When MoOF4 adsorbed on a full inhibitor layer of acetylacetone (enol) (bound by Hacac → C5H7O2* + ½ H2; 2.7 per nm²) on clean W(110) surface (1.48 nm² cell) is calculated with rev-vdW-DF2//r2SCAN+rVV10 (remark: not checked against measurements; the adsorbed precursor is ionized, so this holds only at about one per cell), the molecular adsorption energy, E(surface + molecule) − E(surface) − E(molecule) is -0.92 eV.
We ran ωB97M-V//r2SCAN+rVV10 on bis(ethylcyclopentadienyl)ruthenium adsorbed on a full inhibitor layer of (dimethylamino)trimethylsilane (bound by SiMe3(NMe2) + H* → SiC3H9* + C2H7N; 0.7 per nm²) on methyl-terminated amorphous SiO2 with residual OH (2.8 Si-CH3 and 1.4 OH per nm²), a model of SiOCH (1.45 nm² cell) (remark: not checked against measurements; one patch of a glass that a learned potential made; the slab may have a lower form) and found that its molecular adsorption energy, E(surface + molecule) − E(surface) − E(molecule) is -0.82 eV.
We ran r2SCAN+rVV10 on MoCl5 adsorbed on a full inhibitor layer of 1,2,4-triazole (bound by triazole → C2H2N3* + ½ H2; 5.6 per nm²) on pristine (100) surface of TiN (1.78 nm² cell) (remark: not checked against measurements) and found that its molecular adsorption energy, E(surface + molecule) − E(surface) − E(molecule) is -1.31 eV.
When HfCl4 adsorbed on a full inhibitor layer of dichlorodimethylsilane (bound by SiMe2Cl2 + H* → SiC2H6Cl* + HCl; 2.6 per nm²) on amorphous Si3N4 with 4.3×10¹⁴ cm⁻² NH2 and 4.3×10¹⁴ cm⁻² NH (1.16 nm² cell) is calculated with HSE06-D3(BJ)//r2SCAN+rVV10 (remark: not checked against measurements; one patch of a glass that a learned potential made; the slab has a lower form), the molecular adsorption energy, E(surface + molecule) − E(surface) − E(molecule) is -0.75 eV.